Calculated properties

CaCu5-type LaNi5
functional: WC
density of electronic states g(E) within roughly 0.2 eV on either side of the Fermi level: 1.172 states/eV per atom

TaMoS2Te2 (P-6m2)
functional: PBE+D3(BJ)
density of electronic states g(E) within roughly 0.2 eV on either side of the Fermi level: 0.589 states/eV per atom

Zr2AlC MAX phase, +1% uniaxial strain along [0001]
functional: r²SCAN
density of electronic states g(E) within roughly 0.2 eV on either side of the Fermi level: 0.314 states/eV per atom
strain energy per atom: 1.143 meV atom⁻¹
uniaxial stress σ (positive in tension): 2.112 GPa

TaVC2 (P4/mmm)
functional: AM05
density of electronic states g(E) within roughly 0.2 eV on either side of the Fermi level: 0.489 states/eV per atom
average vF: 5.338 10⁵ m/s

Ti5Al2C3 MAX phase, -3% biaxial strain in the (0001) plane, other dimensions held
functional: GGA-PBE
density of electronic states g(E) within roughly 0.2 eV on either side of the Fermi level: 0.353 states/eV per atom
strain energy per atom: 32.03 meV atom⁻¹
mean biaxial stress (tension positive): -13.62 GPa

TaNbN2 (C2/m), -2.4% uniaxial strain along [100], other dimensions held
functional: GGA-PBE
density of electronic states g(E) within roughly 0.2 eV on either side of the Fermi level: 0.359 states/eV per atom
strain energy per atom: 10.07 meV atom⁻¹
uniaxial stress σ (positive in tension): -12.00 GPa

PbZn2Ge2 (I4/mmm)
functional: r2SCAN+rVV10
density of electronic states g(E) within roughly 0.2 eV on either side of the Fermi level: 0.265 states/eV per atom

In3Pb2Se2 (R-3m)
functional: r²SCAN
density of electronic states g(E) within roughly 0.2 eV on either side of the Fermi level: 0.564 states/eV per atom

WMoSb2 (P-6m2), +1.6% biaxial strain in the (10-10) plane, other dimensions held
functional: r²SCAN
density of electronic states g(E) within roughly 0.2 eV on either side of the Fermi level: 0.453 states/eV per atom
average vF: 5.606 10⁵ m/s

VCl3, free-standing 2D crystal, +4.5% biaxial strain in its plane
functional: GGA-PBE
density of electronic states g(E) within roughly 0.2 eV on either side of the Fermi level: 0.910 states/eV per atom
spin polarisation near the Fermi level: 100 %
largest local spin magnetic moment μ_spin: 1.728 μB

TiCoNiSi6 (P3m1), +2% uniaxial strain along [1-100], other dimensions held
functional: AM05
remark: doubtful: the average over energy may be far from the value at the Fermi level itself, and can even change the other way
density of electronic states g(E) within roughly 0.2 eV on either side of the Fermi level: 0.261 states/eV per atom

Hf2SiNb2N5 (Immm)
functional: LAK
density of electronic states g(E) within roughly 0.2 eV on either side of the Fermi level: 0.341 states/eV per atom

Hf2RuNb2N5 (R3m), on the lattice of Hf2ZrNb2N5
functional: GGA-PBEsol
remark: doubtful
density of electronic states g(E) within roughly 0.2 eV on either side of the Fermi level: 0.328 states/eV per atom

ZrWS2 (Pmm2)
functional: PW91
density of electronic states g(E) within roughly 0.2 eV on either side of the Fermi level: 0.546 states/eV per atom
average vF: 4.617 10⁵ m/s

Mg3SnSe2Te2 (Pmmm), +1.5% uniaxial strain along [001]
functional: r²SCAN
density of electronic states g(E) within roughly 0.2 eV on either side of the Fermi level: 0.044 states/eV per atom
strain energy per atom: 1.507 meV atom⁻¹
uniaxial stress σ (positive in tension): 1.274 GPa

SnGeO2S2 (Cmmm)
functional: revPBE+D3(BJ)
remark: doubtful
density of electronic states g(E) within roughly 0.2 eV on either side of the Fermi level: 0.155 states/eV per atom

CoFe3 (P4/mmm)
functional: GGA-PBEsol
density of electronic states g(E) within roughly 0.2 eV on either side of the Fermi level: 0.648 states/eV per atom
average vF: 3.238 10⁵ m/s
spin polarisation near the Fermi level: -1.46 %
largest local spin magnetic moment μ_spin: 2.528 μB

HfNb4C5 (R-3m)
functional: GGA-PBEsol
density of electronic states g(E) within roughly 0.2 eV on either side of the Fermi level: 0.258 states/eV per atom

Ba2VRuO6 (P4/mmm)
functional: GGA-PBEsol
density of electronic states g(E) within roughly 0.2 eV on either side of the Fermi level: 0.376 states/eV per atom
largest local spin magnetic moment μ_spin: 0.836 μB

Hf2Ti7 (Amm2), +3% uniaxial strain along [100]
functional: AM05
density of electronic states g(E) within roughly 0.2 eV on either side of the Fermi level: 0.976 states/eV per atom
strain energy per atom: 10.46 meV atom⁻¹
uniaxial stress σ (positive in tension): 6.343 GPa

Ru7Ni3 (Amm2), -0.8% biaxial strain in the (100) plane
functional: r²SCAN
density of electronic states g(E) within roughly 0.2 eV on either side of the Fermi level: 1.026 states/eV per atom
strain energy per atom: 3.266 meV atom⁻¹
mean biaxial stress (tension positive): -5.081 GPa

InAuO (Cmme), -2.25% biaxial strain in the (001) plane
functional: WC
density of electronic states g(E) within roughly 0.2 eV on either side of the Fermi level: 0.084 states/eV per atom

B4C2Sn (R3m)
functional: rev-vdW-DF2
density of electronic states g(E) within roughly 0.2 eV on either side of the Fermi level: 0.165 states/eV per atom

InLiO (P4/mmm), at 2.5 GPa
functional: LDA
density of electronic states g(E) within roughly 0.2 eV on either side of the Fermi level: 0.140 states/eV per atom

TaSbS5 (I4mm)
functional: LDA
density of electronic states g(E) within roughly 0.2 eV on either side of the Fermi level: 0.418 states/eV per atom

MnP-type CrP, -0.75% biaxial strain in the (001) plane
functional: r²SCAN
density of electronic states g(E) within roughly 0.2 eV on either side of the Fermi level: 0.742 states/eV per atom
strain energy per atom: 1.711 meV atom⁻¹
mean biaxial stress (tension positive): -3.020 GPa

LiAg2 (P2/m), +1.5% uniaxial strain along [010]
functional: revTPSS
density of electronic states g(E) within roughly 0.2 eV on either side of the Fermi level: 0.254 states/eV per atom

SiGe (P63/mmc)
functional: GFN1-xTB (tight binding)
density of electronic states g(E) within roughly 0.2 eV on either side of the Fermi level: 0.495 states/eV per atom
average vF: 6.307 10⁵ m/s
relative energy vs. the I-4m2 polymorph: 387.9 meV atom⁻¹

CdSnSSe (P4/mmm), at 4 GPa
functional: GGA-PBEsol
density of electronic states g(E) within roughly 0.2 eV on either side of the Fermi level: 0.187 states/eV per atom
average vF: 7.528 10⁵ m/s

Sc2MoN2O2 (P-6m2), on the lattice of Y2MoN2O2
functional: GGA-PBEsol
density of electronic states g(E) within roughly 0.2 eV on either side of the Fermi level: 0.268 states/eV per atom

rock-salt InN
functional: GGA-PBEsol
density of electronic states g(E) within roughly 0.2 eV on either side of the Fermi level: 0.021 states/eV per atom

MgAg3 (Cmmm)
functional: AM05
density of electronic states g(E) within roughly 0.2 eV on either side of the Fermi level: 0.283 states/eV per atom
average vF: 11.09 10⁵ m/s